Calculated properties

We ran PET-OMAD-S (machine-learned potential) on AsP [C2/m] (at 0.5 GPa) and found that its mean atomic volume is 21.1 Å³ per atom.
When Y4PSe2O [P2/m] is calculated with MACE-MPA-0 (machine-learned potential), the bulk modulus K is 85 GPa.
We ran rev-vdW-DF2 on GaB7N8 [Imm2, orthorhombic] and found that its computed minimum direct energy gap is 1.785 eV.
When FeCo3Pd [P21/m, monoclinic] is calculated with r²SCAN, the E_form is 0.00 eV/atom.